Computed values

Formula	Space group	Functional	Maximum local moment m_max [μB]	net magnetization [T]	Magnetic energy difference ΔE = E_other − E_FM (lowest-energy other order) [meV per magnetic atom]
V2O	C2/m	DFT-r2SCAN	1.30	0.00	-113